Formula, Symmetry, System, Theory, Remark, Result
dititanium nitride, P4₂/mnm, "Pt impurity, rich limits set by the pure elements or spontaneous vacancies, ignoring other compounds", r2SCAN, this method missed its lab check, "equilibrium activation energy for diffusion by the Ti vacancy mechanism, relative to its most stable site (Ti-rich limit) 6.06 eV; activation energy for Ti-vacancy-mediated diffusion at equilibrium under N-rich conditions, referenced to the most stable site 3.27 eV"
titanium disilicide, Fddd, "Ru impurity, rich limits set by the pure elements or spontaneous vacancies, ignoring other compounds", r2SCAN, this method missed its lab check; this route is in doubt, "equilibrium activation energy for diffusion by the Ti vacancy mechanism, relative to its most stable site (Ti-rich limit) 8.03 eV; activation energy for Ti-vacancy-mediated diffusion at equilibrium under Si-rich conditions, referenced to the most stable site 6.44 eV"
pentatitanium trisilicide, P6₃/mcm, "Ni impurity, rich limits set by the pure elements or spontaneous vacancies, ignoring other compounds", optB86b-vdW on r²SCAN geometries, the same calculation in r2SCAN missed its lab check; a lower electronic state may exist; this route is in doubt, "equilibrium activation energy for diffusion by the Ti vacancy mechanism, relative to its most stable site (Ti-rich limit) 6.52 eV; activation energy for Ti-vacancy-mediated diffusion at equilibrium under Si-rich conditions, referenced to the most stable site 3.92 eV"
titanium nitride, Fm-3m, "Co impurity, rich limits set by the pure elements or spontaneous vacancies, ignoring other compounds", r2SCAN, this method missed its lab check, "equilibrium activation energy for diffusion by the Ti vacancy mechanism, relative to its most stable site (Ti-rich limit) 5.31 eV; activation energy for N-vacancy-mediated diffusion at equilibrium under Ti-rich conditions, referenced to the most stable site 2.94 eV; activation energy for Ti-vacancy-mediated diffusion at equilibrium under N-rich conditions, referenced to the most stable site 3.10 eV; equilibrium activation energy for diffusion by the N vacancy mechanism, relative to its most stable site (N-rich limit) 9.58 eV"
RuTi, Pm-3m, "W impurity, rich limits set by the pure elements or spontaneous vacancies, ignoring other compounds", r2SCAN, this method missed its lab check, "activation energy for Ti-vacancy-mediated diffusion at equilibrium under Ru-rich conditions, referenced to the most stable site 5.64 eV; equilibrium activation energy for diffusion by the Ti vacancy mechanism, relative to its most stable site (Ti-rich limit) 9.39 eV"
titanium carbide, Fm-3m, "Ru impurity, rich limits set by the pure elements or spontaneous vacancies, ignoring other compounds", optB86b-vdW on r²SCAN geometries, the same calculation in r2SCAN missed its lab check; this route is in doubt, "equilibrium activation energy for diffusion by the Ti vacancy mechanism, relative to its most stable site (Ti-rich limit) 9.58 eV; activation energy for Ti-vacancy-mediated diffusion at equilibrium under C-rich conditions, referenced to the most stable site 8.72 eV"